First-principles data

formula & symmetry & case & functional & remark & result \\
\hline
baddeleyite-type HfO$_{2}$ & - & Fe incorporated on the Hf sublattice, total spin moment of 6 μB in the +2 charge state and 5 μB in the +1 charge state & DFT-r2SCAN & the same atoms are lower as another defect; the spin is unsure; one charge would lose its carrier to a band; such values missed their lab check & 1D effective phonon energy ħΩ, charge +2, +2/+1 CCD 22 meV; E(q = +1, R$_{eq}$ of q = +2) − E(q = +1, R$_{eq}$ of q = +1) 0.69 eV; Huang-Rhys parameter for charge state +1, from the relaxed geometry of charge state +2 17; 1D effective phonon energy ħΩ, charge +1, +2/+1 CCD 29 meV; PL FWHM (0 K, electron capture, initial charge +2) 0.41 eV \\
indium gallium zinc oxide InGaZnO$_{4}$ & P2/m & S incorporated on the O sublattice, cation-ordered structure, O site coordinated by 1 Ga + 3 In, average distance 2.15 Å, total magnetic moment 1 μB for q = +1 and 0 μB for q = 0, metastable configuration for q = +1 & DFT-HSE06 & one charge is never the lowest (negative U); such values missed their lab check & 1D effective phonon energy ħΩ, charge +1, +1/0 CCD 22 meV; E(q = 0, R$_{eq}$ of q = +1) − E(q = 0, R$_{eq}$ of q = 0) 1.03 eV; Huang-Rhys parameter for charge state 0, from the relaxed geometry of charge state +1 31; 1D effective phonon energy ħΩ, charge 0, +1/0 CCD 28 meV; PL FWHM (0 K, electron capture, initial charge +1) 0.49 eV \\